Computed values

Task: estimate the r2SCAN+rVV10 result for AlLiTe3 (Cc).
Answer: volume 33 Å³/atom